DFT results

| crystal | symmetry | method | result | experiment |
|---|---|---|---|---|
| trigonal PtV5 | P-3m1 | PBE | density 9.12 g/cc; formation energy with respect to competing phases 50 meV atom⁻¹; atomization energy per atom 5.67 eV atom⁻¹; DOS(EF) 0.69 per eV per atom | - |
| cubic AgAc | Pm-3m | r2SCAN | density 9.00 g/cc; atomization energy per atom 3.47 eV atom⁻¹; DOS(EF) 0.544 per eV per atom | - |
| PbPtS3 | Pnma | r2SCAN | density 7.72 g/cc; formation energy with respect to competing phases 39 meV atom⁻¹; atomization energy per atom 3.97 eV atom⁻¹ | - |
| monoclinic tin dioxide (SnO2) | C2/m | r2SCAN | density 6.53 g/cc; formation energy with respect to competing phases 67 meV atom⁻¹; atomization energy per atom 4.78 eV atom⁻¹ | SnO2 (P42/mnm): cohesive energy = 330 kcal/mol, or 4.77 eV per atom (atomization energy per formula unit); SnO2 (cassiterite, P42/mnm): density = 6.9 g/cm³ (average for mineral) |
| cubic InIrCa2 | Fm-3m | PBE | density 6.86 g/cc; formation energy with respect to competing phases 208 meV atom⁻¹; atomization energy per atom 3.60 eV atom⁻¹; DOS(EF) 0.62 per eV per atom | - |
| orthorhombic calcium metagermanate perovskite | - | r2SCAN | density 5.15 g/cc; formation energy with respect to competing phases 65 meV atom⁻¹; atomization energy per atom 5.37 eV atom⁻¹ | density = 5.17 g/cm³ (perovskite) |
| cubic InAg2Sc | Fm-3m | r2SCAN+rVV10 | density 8.27 g/cc; formation energy with respect to competing phases -46 meV atom⁻¹; atomization energy per atom 3.65 eV atom⁻¹; DOS(EF) 0.37 per eV per atom | - |
| trigonal GaCdI3 | P-31m | r2SCAN+rVV10 | density 4.25 g/cc; atomization energy per atom 2.17 eV atom⁻¹ | - |
| L12 yttrium trialuminide | Pm-3m | r2SCAN | density 3.69 g/cc; formation energy with respect to competing phases 29 meV atom⁻¹; atomization energy per atom 4.16 eV atom⁻¹; DOS(EF) 0.27 per eV per atom | YAl3 (hexagonal, high-temperature): density = 3.6 g/cm³ |
| trigonal Pb2AuCuSm2 | P3m1 | PBEsol | density 11.41 g/cc; DOS(EF) 0.15 per eV per atom | - |
| TbNi3CuZn | R3m | PBEsol | density 9.58 g/cc; DOS(EF) 0.41 per eV per atom | - |
| hexagonal CeBaN2 | P6_3/mmc | r2SCAN+rVV10 | density 6.95 g/cc; formation energy with respect to competing phases -117 meV atom⁻¹; atomization energy per atom 5.39 eV atom⁻¹ | - |
| monoclinic Ce2N2Te | C2/m | r2SCAN+rVV10 | density 7.09 g/cc; formation energy with respect to competing phases 58 meV atom⁻¹; atomization energy per atom 5.93 eV atom⁻¹ | - |
| rhombohedral lanthanum nitride (LaN) | R3m | BEEF-vdW | density 6.68 g/cc | LaN (cubic, Fm-3m): density = 6.73 g/cm³ (298 K) |
| cubic Rh3NbB | Pm-3m | r2SCAN | density 10.12 g/cc; formation energy with respect to competing phases 267 meV atom⁻¹; atomization energy per atom 6.09 eV atom⁻¹; DOS(EF) 0.79 per eV per atom | - |
| half-Heusler HfPdSn | F-43m | r2SCAN+rVV10 | density 10.71 g/cc; formation energy with respect to competing phases -148 meV atom⁻¹; atomization energy per atom 5.65 eV atom⁻¹ | - |